Calculated properties

1. BaAl4Te7 (Pc): r²SCAN+rVV10 density of states effective mass for electrons 0.53 m0, conduction-band effective DOS at 300 K 9.7e+18 cm⁻³, ΔE to next CB 0.18 eV, effective mass (holes) 1.5 m0, DOS effective mass m*_DOS (holes) 1.9 m0, effective density of states for holes at T = 300 K 6.6e+19 cm⁻³
2. FrMgNiF6 (Imma): r²SCAN+U density of states effective mass for electrons 6.7 m0, conduction-band effective DOS at 300 K 4.3e+20 cm⁻³, E(next same-spin CB) − E(lowest CB) 0.11 eV, effective mass (holes) 11 m0, DOS effective mass m*_DOS (holes) 8.3 m0, effective density of states for holes at T = 300 K 6e+20 cm⁻³
3. AlSb (P4_2/mnm): r²SCAN+rVV10 density of states effective mass for electrons 0.39 m0, conduction-band effective DOS at 300 K 6e+18 cm⁻³, ΔE to next CB 0.00 eV, effective mass (holes) 0.46 m0, DOS effective mass m*_DOS (holes) 1.1 m0, effective density of states for holes at T = 300 K 3.1e+19 cm⁻³ [measured: AlSb (F-43m): hole mass = 0.4 m_e (mean value)]
4. CaRu(BO3)2 (R-3): DFT-r2SCAN density of states effective mass for electrons 7.2 m0, conduction-band effective DOS at 300 K 4.8e+20 cm⁻³, E(next same-spin CB) − E(lowest CB) 0.08 eV, effective mass (holes) 9.1 m0, DOS effective mass m*_DOS (holes) 11 m0, effective density of states for holes at T = 300 K 8.5e+20 cm⁻³